Task: estimate the DD-RSH-CAM result for Pt incorporated on the Al sublattice in Ga₃AlP₄ in P-43m (alloy with ordered site occupancies) (remark: a lower state may be missing; a charge may not be stable).
Answer: zero phonon line (electron capture at charge 0) 1.38 eV, relaxation energy (electron capture at charge 0) 0.21 eV, mean phonon energy (electron capture at charge 0) 30 meV, lower bound on the Huang Rhys factor (electron capture at charge 0) 7.1, classical barrier to nonradiative capture (electron capture at charge 0) 1.57 eV and emission peak if radiative (electron capture at charge 0) 1.16 eV